We ran r2SCAN+rVV10 on the reaction [C4H12NSi]* + Ru(dmbd)(CO)3 → [C4H12NSi]Ru(dmbd)(CO)2* + CO (Ru(dmbd)(CO)3 = tricarbonyl(2,3-dimethylbutadiene)ruthenium) at a full inhibitor layer of bis(dimethylamino)dimethylsilane (bound by SiMe2(NMe2)2 + H* → SiC4H12N* + C2H7N; 0.7 per nm²) on amorphous SiO2 with a methylated surface, used as a model of SiOCH, having 2.8 Si-CH3 and 1.4 OH per square nanometer (in-plane cell area 1.45 nm²) (remark: not checked against measurements; an unconfirmed saddle; one patch of a glass that a learned potential made; the slab may have a lower form) and found that its transition-state energy (relative to the separated reactants) is 1.15 eV and its activation barrier (from the adsorbed state) is 1.76 eV.